Within DFT (r2SCAN), ScHfFe4 (F-43m, No. 216) is found to have a volume-normalized absorption cross section of a small nanosphere in water (400–700 nm) of 14 μm²/μm³ and a volume-normalized absorption cross section of a small nanosphere in water (700–1350 nm) of 4.1 μm²/μm³.

Sr5Sn4 (C2/m, No. 12) was studied in DFT (r2SCAN), where its DOS at the Fermi level (SOC included) equals 0.28 per eV per atom.

Within hybrid DFT (HSE06), RbCeTe2 (R-3m, No. 166) is found to have a theoretical lowest direct bandgap of 2.39 eV.

Ba2H2Se (P-3m1, No. 164) was studied in r²SCAN+rVV10, where its dNN(Ba–H) equals 2.70 Å and its dNN(Ba–Se) equals 3.27 Å.

Within r²SCAN+U, MgInMoF6 (P-31c, No. 163) is found to have a dNN(Mg–F) of 2.00 Å, a dNN(Mo–F) of 2.07 Å and a dNN(In–F) of 2.75 Å.

Within DFT (r2SCAN), the 119Sn Mössbauer parameters of LaPdSn2 (Cmcm, No. 63) is found to have an average isomer shift relative to CaSnO3 or SnO2 of 1.82 mm/s.

Bi2CoTiO6 (P21/c) was studied in r²SCAN+U, where its mean Bi Bader volume equals 16.4 Å3, its mean Co Bader volume equals 9.0 Å3, its mean Ti Bader volume equals 6.8 Å3 and its mean O Bader volume equals 12.2 Å3.

ordered Hf0.5Zr0.5B2 (P6/mmm, No. 191) was studied in DFT (r2SCAN), where its main component Vzz of the EFG tensor at Hf equals 10.5 ×10²¹ V/m², its asymmetry parameter of the electric field gradient at Hf equals 0.00, its Hf NQCC (absolute value) equals 855 MHz, its highest-frequency Hf NQR line equals 183 MHz, its main component Vzz of the EFG tensor at Zr equals 4.13 ×10²¹ V/m² and its asymmetry parameter of the electric field gradient at Zr equals 0.00.